1. Zn8InGa3Mg4 in P-1: PET-OMAD-S (machine-learned potential) volume per atom 17.0 Å³ per atom
2. Bi₃O₄Br in P4/mmm, substitutional lead on the bismuth site (8-fold site), site fraction 1/12: GW (G0W0 from HSE06) (remark: doubtful) theoretical widest DOS gap near the Fermi level E_F 1.427 eV